Calculated properties

Within r²SCAN shifted to the HSE06 gap, MgNb2O4 (No. 57) is found to have a RI (long-wavelength limit) of 2.75, a high-frequency dielectric constant of 7.56, a n(589 nm) of 3.09, a Δn(λ → ∞) of 0.911, a birefringence at a wavelength of 589 nm of 1.308 and a lowest photon energy with direct absorption coefficient α_dir ≥ 1 μm⁻¹ of 2.41 eV.

KFe2I8 (C2/m) was studied in r²SCAN+U+rVV10 shifted to the HSE06 gap, where its RI (long-wavelength limit) equals 2.34, its high-frequency dielectric constant equals 5.46, its n(589 nm) equals 2.58, its Δn(λ → ∞) equals 0.643, its birefringence at a wavelength of 589 nm equals 0.876 and its lowest photon energy with direct absorption coefficient α_dir ≥ 1 μm⁻¹ equals 1.31 eV.

AsSe2 (No. 12) was studied in r²SCAN+rVV10 shifted to the HSE06 gap, where its RI (long-wavelength limit) equals 4.06, its high-frequency dielectric constant equals 16.5, its n(589 nm) equals 5.03, its Δn(λ → ∞) equals 1.309, its birefringence at a wavelength of 589 nm equals 2.195 and its lowest photon energy with direct absorption coefficient α_dir ≥ 1 μm⁻¹ equals 1.16 eV.

KTl(HF2)2 (No. 97) was studied in r²SCAN shifted to the HSE06 gap, where its RI (long-wavelength limit) equals 1.57, its high-frequency dielectric constant equals 2.48, its n(589 nm) equals 1.59, its Δn(λ → ∞) equals 0.009, its birefringence at a wavelength of 589 nm equals 0.009 and its Abbe number equals 41.

Within r²SCAN shifted to the HSE06 gap, Na3PrPm2S6 (No. 12) is found to have a RI (long-wavelength limit) of 2.24, a high-frequency dielectric constant of 5.01, a n(589 nm) of 2.36, a Δn(λ → ∞) of 0.123, a birefringence at a wavelength of 589 nm of 0.152 and an Abbe number of 13.

Within r²SCAN+U+rVV10 shifted to the HSE06 gap, Cr2O5 (Pmmn) is found to have a RI (long-wavelength limit) of 2.27, a high-frequency dielectric constant of 5.13, a n(589 nm) of 2.40, a Δn(λ → ∞) of 0.117, a birefringence at a wavelength of 589 nm of 0.093 and an Abbe number of 11.

Rb2BiScTe4 (No. 10) was studied in r²SCAN shifted to the HSE06 gap+SOC, where its RI (long-wavelength limit) equals 3.07, its high-frequency dielectric constant equals 9.44, its n(589 nm) equals 3.94, its Δn(λ → ∞) equals 0.521, its birefringence at a wavelength of 589 nm equals 1.522 and its lowest photon energy with direct absorption coefficient α_dir ≥ 1 μm⁻¹ equals 1.47 eV.

Within r²SCAN+rVV10 shifted to the HSE06 gap, AsSeCl (P21/c) is found to have a RI (long-wavelength limit) of 2.57, a high-frequency dielectric constant of 6.62, a n(589 nm) of 2.80, a Δn(λ → ∞) of 0.240, a birefringence at a wavelength of 589 nm of 0.403 and a lowest photon energy with direct absorption coefficient α_dir ≥ 1 μm⁻¹ of 2.35 eV.

Sr2ScWO6 (P-1) was studied in r²SCAN+U shifted to the HSE06 gap, where its RI (long-wavelength limit) equals 2.19, its high-frequency dielectric constant equals 4.80, its n(589 nm) equals 2.32, its Δn(λ → ∞) equals 0.038, its birefringence at a wavelength of 589 nm equals 0.139 and its lowest photon energy with direct absorption coefficient α_dir ≥ 1 μm⁻¹ equals 2.47 eV.

Within r²SCAN+U shifted to the HSE06 gap, Li2Fe(HPO4)(PO4) (No. 4) is found to have a RI (long-wavelength limit) of 1.72, a high-frequency dielectric constant of 2.95, a n(589 nm) of 1.75, a Δn(λ → ∞) of 0.024, a birefringence at a wavelength of 589 nm of 0.029 and an Abbe number of 25.

Na2PtH6 (No. 225) was studied in r²SCAN shifted to the HSE06 gap, where its RI (long-wavelength limit) equals 1.84, its high-frequency dielectric constant equals 3.40, its n(589 nm) equals 1.89, its Abbe number equals 27, its lowest photon energy with direct absorption coefficient α_dir ≥ 1 μm⁻¹ equals 5.45 eV and its calculated blueshift of the absorption onset from the bandgap equals 0.84 eV.

Within r²SCAN shifted to the HSE06 gap, Rb2Ba2IrO6 (No. 12) is found to have a RI (long-wavelength limit) of 2.03, a high-frequency dielectric constant of 4.13, a n(589 nm) of 2.28, a Δn(λ → ∞) of 0.128, a birefringence at a wavelength of 589 nm of 0.253 and a lowest photon energy with direct absorption coefficient α_dir ≥ 1 μm⁻¹ of 2.33 eV.

NaAlBr4 (Pnma) was studied in r²SCAN+rVV10 shifted to the HSE06 gap, where its RI (long-wavelength limit) equals 1.73, its high-frequency dielectric constant equals 2.98, its n(589 nm) equals 1.76, its Δn(λ → ∞) equals 0.008, its birefringence at a wavelength of 589 nm equals 0.008 and its Abbe number equals 37.

C7H17Br2MnNO4 (No. 4) was studied in r²SCAN+rVV10 shifted to the HSE06 gap, where its RI (long-wavelength limit) equals 1.62, its high-frequency dielectric constant equals 2.64, its n(589 nm) equals 1.64, its Δn(λ → ∞) equals 0.027, its birefringence at a wavelength of 589 nm equals 0.029 and its Abbe number equals 53.

MnHBr4 (P-1) was studied in r²SCAN+U+rVV10 shifted to the HSE06 gap, where its RI (long-wavelength limit) equals 2.28, its high-frequency dielectric constant equals 5.18, its n(589 nm) equals 2.27, its Δn(λ → ∞) equals 0.652, its birefringence at a wavelength of 589 nm equals 0.921 and its lowest photon energy with direct absorption coefficient α_dir ≥ 1 μm⁻¹ equals 1.58 eV.

C13H19NO4S (P21) was studied in r²SCAN+rVV10 shifted to the HSE06 gap, where its RI (long-wavelength limit) equals 1.64, its high-frequency dielectric constant equals 2.68, its n(589 nm) equals 1.65, its Δn(λ → ∞) equals 0.026, its birefringence at a wavelength of 589 nm equals 0.027 and its Abbe number equals 65.